Computed values

trigonal CaNbAsO₆ (space group P312) by PBE -> calculated electronic band gap 2.30 eV
GeSe, isolated sheet by HSE06 -> calculated electronic band gap 1.54 eV
brucite MgH₂O₂ (space group P3̄m1), +4.5% shear strain between [0001] and [1-100] by HSE06@PBE -> calculated electronic band gap 6.34 eV
auricupride (AuCu₃) by r2SCAN -> calculated electronic band gap 0.00 eV; vs experiment: band gap = 0 eV (a metal, no gap)